Calculated properties

| Formula | Symmetry | Case | Functional | Remark | Result |
|---|---|---|---|---|---|
| GaCu2Ir | P4/mmm | - | hybrid DFT (HSE06) | doubtful: differences from other cells or methods may come from unequal k-meshes, smearings or other settings | lowest optical phonon at the zone centre (negative if imaginary) 139.8 cm⁻¹ |
| AlCr3 | Pm-3n | - | HSEsol | - | density of states within about 0.2 eV of the Fermi level 0.519 states/eV per atom |
| SnInRu2 | P4/mmm | - | RPA@r²SCAN | - | formation energy -0.13 eV per atom |
| Sn2Zn4CdMg5 | I4/mmm | - | r²SCAN+rVV10 | - | density of states within about 0.4 eV of the Fermi level 0.344 states/eV per atom |
| Al3FeTiZr | R3m | - | DFT (PBEsol) | - | density of states within about 0.2 eV of the Fermi level 1.054 states/eV per atom; spin polarisation near the Fermi level -5.03 %; shear modulus (Hill average) 86.25 GPa; Young's modulus (Hill average) 211.1 GPa; elastic constant C11 239.1 GPa; elastic constant C12 65.07 GPa |
| Ta6O | C2/m | at 20 gigapascals | r²SCAN+SOC | - | volume 15.1 Å³ per atom |
| AlGa3Sb2As2 | Pm | - | PBE0 | - | calculated band gap 1.45 eV |
| Y4SeS5 | P-1 | - | DFT (r2SCAN) | doubtful | mean electron effective mass 0.61 electron masses |
| YLaC4 | Cmmm | - | RPA@r²SCAN | doubtful: it includes the strain energy of another functional's geometry | formation energy -0.28 eV per atom |
| AgH3NBr | P2_1/m | - | hybrid DFT (HSE06) | - | calculated band gap 3.62 eV |
| HfTi3C3N | Amm2 | - | OFR2 | - | density of states within about 0.2 eV of the Fermi level 0.227 states/eV per atom |
| Al6P5As | P-4m2 | - | DFT (r2SCAN) | - | lowest optical phonon at the zone centre (negative if imaginary) 83.46 cm⁻¹; mean lattice thermal conductivity at 300 K 55.95 W/(m K); lattice thermal conductivity across the c axis at 300 K 65.44 W/(m K); lattice thermal conductivity along the c axis at 300 K 36.96 W/(m K); mean lattice thermal conductivity at 300 K with a single isotope of each element 55.95 W/(m K) |